DFT results

According to GLLB-SC, vacancy-ordered double perovskite cesium tellurium chloride (-1% uniaxial strain along [110]) (remark: doubtful) has a me* of 0.74 m_e. According to r2SCAN+D3(BJ)-ATM, AlS (aluminum monosulfide) in P6_3mc has a me* of 0.60 m_e.